Computed values

calcium zinc fluoride (CaZnF5) [C2/c, monoclinic] by PBEsol => ⟨d⟩ from the Ca site to its 7 NNs 2.300 Å